DFT results

SnF₄(001) slab, reaction Sn(tfac)2* + 2 F* → Sn vacancy + SnF2(tfac)2(g) (tfac = trifluoroacetylacetonate) at a top Sn atom (originally bonded to 6 F), 1.65 nm² cell by HSE06-D3(BJ)//r2SCAN+rVV10 (remark: not checked against measurements) => desorption energy of the etching product 3.15 eV
CuCl(110), reaction Cu(NMe2)* → Cu vacancy + Cu(NMe2)(g) at a top Cu atom (originally bonded to 3 Cl), 1.60 nm² cell by HSE06-D3(BJ)//r2SCAN+rVV10 (remark: not checked against measurements; the whole slab distorted, so it may not be the real surface) => desorption energy of the etching product 3.41 eV